Co2Ni2Pt, (001) slab, ~8 Å slab cut parallel to {110} of the tetragonal parent structure, with Fe occupying the outermost Co sites / DFT (PBEsol) / density of states within about 0.2 eV of the Fermi level 0.965 states/eV per atom / spin polarisation near the Fermi level -59.94 % / largest spin moment on one atom 3.150 μB
triclinic C3N6Y2 in P-1, Au_Y center, 1 in every 6 substituted / DFT (PBEsol) / substitution energy 9.38 eV
VNi in Pnma / HSE06 hybrid DFT / density of states within about 0.4 eV of the Fermi level 0.572 states/eV per atom
TiCoAl2 in R-3m / EAM (force field) / lowest optical phonon at the zone centre (negative if imaginary) 72.68 cm⁻¹
tetragonal Al4Ba2CuGa3 in P-4m2, neutral v_Ba center, vs. pure elements, 30 atoms/cell / optB88-vdW (remark: doubtful: it includes the strain energy of another functional's geometry) / defect formation energy 3.06 eV
tetragonal IrScSn in P4/nmm, Zr_Sc center, 1 in every 8 substituted / r2SCAN meta-GGA (remark: doubtful: the average over energy may be far from the value at the Fermi level itself, and can even change the other way) / density of states within about 0.4 eV of the Fermi level 0.403 states/eV per atom
monoclinic C8Si7W in Pm, B_C center (site 2 of 8), 1 in every 16 substituted / r2SCAN meta-GGA / substitution energy 1.31 eV
rhombohedral AlAu6Ba2Mg in R-3m / HSE06 hybrid DFT / density of states within about 0.2 eV of the Fermi level 0.383 states/eV per atom